Computed values

Task: estimate the PBEsol result for Pb2HfNbO6 [P4/mmm] (+0.5% uniaxial strain along [001]).
Answer: strain averaged over the two transverse directions -0.120 %

Task: estimate the PBE+D3(BJ) result for InGa3Se2S2 [P3m1] (+1.5% uniaxial strain along [1-100]).
Answer: strain averaged over the two transverse directions -0.340 %

Task: estimate the PBE result for ordered Hf0.4Zr0.2Ti0.4N [R-3m] (-0.75% uniaxial strain along [0001]).
Answer: strain averaged over the two transverse directions 0.220 %

Q: What does PBE give for Zr6CN3 [R3] (+0.75% uniaxial strain along [0001])?
A: The strain averaged over the two transverse directions is -0.186 %.

Q: What does PBEsol give for alpha-gallium(III) oxide [R-3c] (+2% uniaxial strain along [0001])?
A: The strain averaged over the two transverse directions is -0.452 %.

Q: What does PBEsol give for silver aluminium sulfide [P3m1] (-1% uniaxial strain along [1-100])?
A: The strain averaged over the two transverse directions is 0.256 %.

Task: estimate the PBE result for ordered CuInSe1.5S0.5 [C2] (+1.6% uniaxial strain along [010]) (remark: doubtful).
Answer: strain averaged over the two transverse directions -0.589 %

Q: What does rVV10 give for TiS2 [P63/mmc] (-1% uniaxial strain along [0001])?
A: The strain averaged over the two transverse directions is 0.090 %.

Task: estimate the PBEsol result for AuCuSn2 [P-6m2] (-1% uniaxial strain along [1-100]).
Answer: strain averaged over the two transverse directions 0.354 %

Task: estimate the PBEsol result for Co5Pd [P-3m1] (-0.8% uniaxial strain along [1-100]).
Answer: strain averaged over the two transverse directions 0.241 %

Task: estimate the PBEsol result for ordered In0.5Ga0.5N [P3m1] (-0.75% uniaxial strain along [1-100]).
Answer: strain averaged over the two transverse directions 0.207 %

Q: What does PBE give for AgFeC2O6 [R-3] (-3% uniaxial strain along [0001]) (remark: not the ground state)?
A: The strain averaged over the two transverse directions is 0.628 %.